First-principles data

Formula  Case  Theory  Remark  Result
Fe_2 cluster on α-cristobalite SiO2(101) with 4.9 single silanols per nm²  most stable structure located, not reacted with the substrate  rev-vdW-DF2  the same calculation in r2SCAN+rVV10 missed its lab check; rests on an intact structure that is metastable against reacting with the surface  energy released per atom when isolated adatoms aggregate into the cluster (positive if exothermic) 1.09 eV; detachment energy of one atom to an isolated adatom 2.19 eV; energy per atom above the bulk-metal reference 3.28 eV; binding energy per atom relative to free atoms (positive = bound) 1.75 eV
a 5-atom Sn cluster on Si(111), with one CH3 on each top Si atom  lowest form found, unreacted with the surface  r2SCAN+rVV10  this method missed its lab check  energy released per atom when isolated adatoms aggregate into the cluster (positive if exothermic) 2.15 eV; detachment energy of one atom to an isolated adatom 2.80 eV; binding energy per atom relative to free atoms (positive = bound) 2.57 eV; binding energy relative to separate adsorbed clusters of 3 and 2 atoms (positive if bound) 3.99 eV